Calculations on ordered CoBr2.5Cl0.5 (Amm2, No. 38) with PET-OMat-S (machine-learned potential) (remark: doubtful: it includes the strain energy of another functional's geometry) yield an energy of mixing from CoCl3 and CoBr3 in the P63/mcm structure of -0.938 meV/atom.